Calculated properties

| Formula | Space group | System | Theory | Remark | Result |
|---|---|---|---|---|---|
| wurtzite Al0.75Sc0.25N with Mg on 4.17% of the cation sites and Si on 4.17% of the cation sites | - | stress-free, one quasi-random Al32Sc12Si2Mg2N48 cell | HSE06 on r2SCAN+rVV10 geometries | this method missed its lab check | calculated band-gap energy (counting any defect levels) 4.42 eV |
| hexagonal germanium dioxide | - | Y–F complex (YGe–FO), charge 0, atom: O with 1 Ge at 1.71 Å and 1 Y at 2.08 Å, 2.1 Å from the defect | r2SCAN ΔSCF | such values missed their lab check | change in oxygen 1s binding energy from its perfect-crystal value -1.57 eV; initial-state O 1s binding-energy shift with respect to the pristine crystal -1.46 eV; final-state term of the O 1s CLS (referenced to the defect-free bulk) -0.11 eV |
| amorphous Al2O3 with 7.2×10¹⁴ OH/cm² | - | reaction O-H* + TiCl4 → O-TiCl3* + HCl (first ligand exchange), periodic surface cell, 1.11 nm² | ωB97M-V//r2SCAN+rVV10 | r2SCAN+rVV10 missed its lab check on barriers; a lower path may exist; one patch of a glass that a learned potential made; other bonds change too | Ea (relative to the adsorbed state) 0.84 eV; saddle-point energy relative to the separated reactants -0.86 eV; reverse barrier from the adsorbed products 0.44 eV; overall activation energy, largest rise from any state to a later one, with desorption included 0.84 eV |
| Si0.5Ge0.5(100) with dimer Si sites terminated by OH and dimer Ge sites by H, in a side-to-side alternating pattern along the row | - | reaction O-H* + WF6 → O-WF5* + HF (first ligand exchange), periodic surface cell, 1.22 nm² | transition-state theory on rev-vdW-DF2//r2SCAN+rVV10 | r2SCAN+rVV10 missed its lab check on barriers; one random arrangement of the alloy | base-10 logarithm of the rate constant (s⁻¹) at 300 °C, with the adsorbed state as the initial state 9.6; base-10 logarithm of the rate constant (s⁻¹) at 400 °C, with the adsorbed state as the initial state 10.1 |
| non-crystalline In–Ga–Zn oxide with [In]:[Ga]:[Zn] = 5:1:6 | - | O atom (bonded to 2 In and 2 Zn; 2.43 Å from the defect) at an O vacancy holding two H (charge 0; as two H on metals; the missing O was bonded to 4 Zn; nearest metals Zn at 1.9 Å, Zn at 1.9 Å, Zn at 1.9 Å, Zn at 2.2 Å and Ga at 3.5 Å) | LAK on r2SCAN geometries | such values missed their lab check; a learned potential made the glass | C_Q (e²qQ/h) of ¹⁷O -4.04 MHz |
| 4H-silicon carbide | P6_3mc | complex of vanadium replacing Si and P replacing C, 4H polytype, charge +1, spin 1/2, on the quasi-cubic site of C and the quasi-cubic site of Si, about Cs symmetry, nucleus: V with 4 C at 1.89 to 2.40 Å, 1 P at 2.31 Å and 1 Si at 2.63 Å, part of the defect and with the most spin | HSE06 hybrid DFT | not checked against measurements | ⁵¹V nuclear quadrupole coupling constant (NQCC) 5.57 MHz; quadrupolar asymmetry parameter ηQ 0.37 |
| reaction Cu(Me-amd)* → Cu(CH3NC(CH3)NCH2)* + H* on Al-terminated θ-CuAl2(001) precovered with 15.7 Al per nm² | - | 1.46 nm² cell, Me-amd: N,N'-dimethylacetamidinate | RPBE//rev-vdW-DF2 | the surface itself rearranges; an adsorbed state may be short-lived; no saddle was found on the path | proposed-path barrier height above the adsorbed initial state 1.58 eV |
| amorphous ternary oxide containing indium and zinc in a mole ratio of 1 to 5 | - | O atom (of a hydroxyl; neighbours Zn at 1.99 Å (which has 4 O), Zn at 2.04 Å (4 O), Zn at 2.07 Å (5 O); H at 0.999 Å; 1.0 Å from the defect) at interstitial H (charge +1; as a hydroxyl; nearest metals Zn at 2.3 Å, Zn at 2.4 Å, Zn at 2.6 Å, Zn at 2.7 Å and Zn at 2.8 Å), broadening of 1 eV, energy axis shifted so the ZnO peak matches experiment | r2SCAN with a full core hole | not checked against measurements; a learned potential made the glass; includes a lasting rearrangement of the glass | O K-edge XAS peak cross-section (1st of 4 peaks) 0.87 Mb; oxygen K-edge photoabsorption cross section at peak 2 of 4 1.33 Mb; photoabsorption cross-section σ at the 3rd of 4 O K-edge peaks 0.71 Mb; cross section at the 4th of 4 maxima in the O K-edge XANES 0.46 Mb |
| c-silicon | - | Te–In complex (TeSi–InSi), charge 0, spin 1/2, about C3v symmetry, nucleus: Si with 4 Si at 2.36 Å, 4.48 Å from the atom with the most spin, mean of 3 alike | HSE06 hybrid DFT | the cell is far too small for this state | spin-up minus spin-down electron count in the atom's Voronoi cell 0.003 electrons; s-orbital spin population in the atom's PAW sphere 0.002 electrons |
| carbon interstitial near the interface of nitrided SiO2 on polar 4H-SiC surfaces | - | 5.6 Å into the amorphous SiO2 from interface 2, the C face, (000-1), of 4H-SiC against nitrided SiO2, bonded to 2 O + 1 Si at charge +2, bonded to 1 O + 2 Si at charge -2 | HSE06 hybrid DFT | one site in one model; includes a wider rearrangement of the stack; its rebonding leaves an atom further out short of a bond; involves a charge that breaks a bond of the interface's own; the defect moves or rebonds away from this site; not converged with the cell's size; this method missed its lab check | defect level (0/-1) above EV of 4H-SiC 2.67 eV; depth of the 0/-1 charge transition level below the conduction band edge of 4H-SiC 0.46 eV; (0/-1) charge transition level above the VBM of amorphous SiO2 4.99 eV; conduction band minimum of amorphous SiO2 minus the (0/-1) charge transition level 2.48 eV; defect level (-1/-2) above EV of 4H-SiC 2.87 eV; depth of the -1/-2 charge transition level below the conduction band edge of 4H-SiC 0.27 eV |
| inward diffusion of B at the stepped Ir(211) surface | - | 1.4 B atoms/nm², from its most stable site up to 2.15 Å deep to that 2.15 to 4.3 Å deep | rev-vdW-DF2 + harmonic transition-state theory | not checked against measurements | log10 of the rate coefficient in 1/s at 200 °C -13.4; log10 of the rate coefficient in 1/s at 300 °C -8.8; log10 of the rate coefficient in 1/s at 400 °C -5.5 |
| amorphous ternary oxide containing gallium and zinc in a mole ratio of 1 to 2 | - | O atom (bonded to 3 Zn; 2.64 Å from the defect) at an O vacancy holding one H (charge -1; as H on metal; the missing O was bonded to 1 Ga and 3 Zn; nearest metals Zn at 1.3 Å, Ga at 1.7 Å, Zn at 2.0 Å, Zn at 2.1 Å and Zn at 3.2 Å) | LAK on r2SCAN geometries | such values missed their lab check; a learned potential made the glass; it may ionize in a larger cell; metals trap two of the electrons, and in HSE06 such forms are almost never as stable as charge +1 | C_Q (e²qQ/h) of ¹⁷O 4.60 MHz |